First-principles data

Calculations on Ca3Pt2Au in P4/mmm, tetragonal with hybrid DFT (HSE06) yield a density of states within about 0.2 eV of the Fermi level of 0.263 states/eV per atom. Calculations on Sc4Ir2Pt in R-3m, rhombohedral with hybrid DFT (HSE06) yield an energy of formation of -1.2 eV per atom.